Simulation summary

KNa2Tl3F6 (space group C2/m, #12) by r²SCAN -> hull distance 55 meV/atom, cohesive energy 3.57 eV/atom, calculated density 6.30 g/cm³, DFT+SOC formation energy -2.316 eV/atom
SrCa2Pt9 (space group R-3m) by r²SCAN -> mean atoms-in-molecules (AIM) charge on Sr 1.45 e, mean atoms-in-molecules (AIM) charge on Ca 1.43 e, mean atoms-in-molecules (AIM) charge on Pt -0.48 e
ScAl3N4 (space group Cm, #8) by r²SCAN -> elastic constant C11 296 GPa, elastic constant C12 121 GPa, elastic constant C13 120 GPa, elastic constant C22 340 GPa, elastic constant C23 125 GPa, elastic constant C33 330 GPa
Mg2Ni4Ga3 (space group Cmce, #64) by r²SCAN -> occupation n_3d per Ni atom 9.0, normalized first moment of the occupied Ni 3d projected density of states about E_F -1.88 eV, occupation n_4s per Ga atom 1.3, normalized first moment of the occupied Ga 4s projected density of states about E_F -7.18 eV, occupation n_4p per Ga atom 2.7, normalized first moment of the occupied Ga 4p projected density of states about E_F -3.68 eV
La3Cu2Ag4 (space group C2/m, #12) by r²SCAN -> bulk modulus 64 GPa
Y3Mg2Pd3 (space group P63/mcm, #193) by r²SCAN -> reflectance at 450 nm 43 %, reflectance at 550 nm 60 %, reflectance at 633 nm 61 %, reflectance at 650 nm 61 %
CaPdGa2Al4 (space group P4/mmm) by r²SCAN -> mean interband ε″ (800–2500 nm) 23
Bi2Po2S (space group R-3m, #166) by r2SCAN+rVV10 -> VB1–VB2 splitting 0.46 eV
YMg2CuAu4 (space group R-3m, #166) by r²SCAN -> ΔH_f -0.55 eV/atom
Mg2Ag3Ga4 (space group C2/m, #12) by r²SCAN -> imaginary dielectric function ε_2 (interband only) at 0.5 eV 142, imaginary dielectric function ε_2 (interband only) at 0.75 eV 83, imaginary dielectric function ε_2 (interband only) at 1 eV 58, imaginary dielectric function ε_2 (interband only) at 1.25 eV 41, imaginary dielectric function ε_2 (interband only) at 1.5 eV 33, imaginary dielectric function ε_2 (interband only) at 2 eV 19
C7H11NNiO8 (space group P-1) by r2SCAN+U+rVV10 shifted to the HSE06 gap -> threshold energy for direct absorption of 1 per micrometer 4.47 eV, calculated onset–gap separation (E_onset − E_gap) 0.67 eV, threshold energy for direct absorption of 10 per micrometer 4.87 eV, direct optical absorption coefficient α at λ = 589 nm 0.00 per μm, ideal solar cell efficiency for a 0.5 μm thick absorber with direct absorption only 0.0 %
La4SnSiTe2 (space group P2/m, #10) by r2SCAN+rVV10 -> ΔH_f -1.38 eV/atom